DFT results

An O atom (bonded to 1 In and 2 Ga at 1.82 to 2.29 Å) in amorphous InGaZnO$_4$ generated with a cooling rate of 3 K/ps (melt-quench model no. 8, without defects) was studied in LAK on r2SCAN geometries (remark: such values missed their lab check; a learned potential made the glass), where its C_Q(¹⁷O) equals 4.18 MHz.